At the GGA-PBEsol level, Mn3Co2IrGe6 (space group Cmmm) shows a mean density of states in a window of roughly ±0.4 eV centred on EF of 0.638 states/eV per atom, a spin polarization near the Fermi level of 3.47 % and a largest local spin magnetic moment μ_spin of 1.917 Bohr magnetons.